Computed values

Ti (space group P63/mmc), P trapped at a vacancy, P next to 12 Ti by PBEsol on rescaled r2SCAN geometries (remark: not checked against measurements) → binding energy of interstitial P to the vacancy (positive if they attract, without zero-point energy) 3.22 eV, binding energy of interstitial P to the vacancy (positive if they attract, with zero-point energy from r2SCAN) 3.25 eV